{"formula": "CoRu5Sc6", "sg": "Immm, no. 71", "case": "(001)-oriented surface, film thickness 6.7 Å", "xc": "r²SCAN", "mean NN distance [angstrom]": 2.708, "film thickness measured between the outermost atomic centers [angstrom]": 4.450, "shortest nearest-neighbor distance [angstrom]": 2.666}
{"formula": "BiKPb", "sg": "P63mc, no. 186", "case": "(10-10)-oriented surface, film thickness 8.1 Å", "xc": "r²SCAN", "mean NN distance [angstrom]": 3.219, "film thickness measured between the outermost atomic centers [angstrom]": 7.179, "shortest nearest-neighbor distance [angstrom]": 3.032}
{"formula": "Cr8N", "sg": "P42/mnm", "case": "(100) surface, 4.1 Å film", "xc": "r²SCAN", "mean NN distance [angstrom]": 2.092, "film thickness measured between the outermost atomic centers [angstrom]": 2.601, "shortest nearest-neighbor distance [angstrom]": 1.885}
{"formula": "InN3Sc2", "sg": "Pmmn, no. 59", "case": "(010)-oriented surface, film thickness 9.1 Å", "xc": "r²SCAN", "mean NN distance [angstrom]": 2.218, "film thickness measured between the outermost atomic centers [angstrom]": 6.920, "shortest nearest-neighbor distance [angstrom]": 2.167}
{"formula": "lanthanum vanadate", "sg": "I41/a, no. 88", "case": "(001)-oriented surface, film thickness 8.9 Å", "xc": "HSE06", "mean NN distance [angstrom]": 1.825, "film thickness measured between the outermost atomic centers [angstrom]": 7.701, "shortest nearest-neighbor distance [angstrom]": 1.672}
{"formula": "Pd2Te3", "sg": "R-3c, no. 167", "case": "(10-11)-oriented surface, film thickness 5.8 Å", "xc": "PBEsol", "mean NN distance [angstrom]": 2.612, "film thickness measured between the outermost atomic centers [angstrom]": 4.034, "shortest nearest-neighbor distance [angstrom]": 2.578}
{"formula": "CHf2NZr2", "sg": "Cmmm, no. 65", "case": "(100)-oriented surface, film thickness 7.5 Å", "xc": "r²SCAN", "mean NN distance [angstrom]": 2.225, "film thickness measured between the outermost atomic centers [angstrom]": 6.617, "shortest nearest-neighbor distance [angstrom]": 2.175}
{"formula": "HT-GePtTi", "sg": "Pnma, no. 62", "case": "(001)-oriented surface, film thickness 15.0 Å", "xc": "r²SCAN", "mean NN distance [angstrom]": 2.531, "film thickness measured between the outermost atomic centers [angstrom]": 13.73, "shortest nearest-neighbor distance [angstrom]": 2.430}
{"formula": "Au6NiPd", "sg": "I4/mmm, no. 139", "case": "(100)-oriented surface, film thickness 6.0 Å", "xc": "PBEsol", "mean NN distance [angstrom]": 2.725, "film thickness measured between the outermost atomic centers [angstrom]": 4.143, "shortest nearest-neighbor distance [angstrom]": 2.601}
{"formula": "Rh2Sn2Sr", "sg": "I4/mmm, no. 139", "case": "(101)-oriented surface, film thickness 8.2 Å", "xc": "r²SCAN", "mean NN distance [angstrom]": 2.646, "film thickness measured between the outermost atomic centers [angstrom]": 7.592, "shortest nearest-neighbor distance [angstrom]": 2.472}
{"formula": "Nb3Si2", "sg": "P4/mbm, no. 127", "case": "(101)-oriented surface, film thickness 10.8 Å", "xc": "r²SCAN", "mean NN distance [angstrom]": 2.518, "film thickness measured between the outermost atomic centers [angstrom]": 10.15, "shortest nearest-neighbor distance [angstrom]": 2.380}
{"formula": "NbMo2", "sg": "I4/mmm", "case": "(001) surface, 14.3 Å film", "xc": "r²SCAN", "mean NN distance [angstrom]": 2.700, "film thickness measured between the outermost atomic centers [angstrom]": 12.47, "shortest nearest-neighbor distance [angstrom]": 2.657}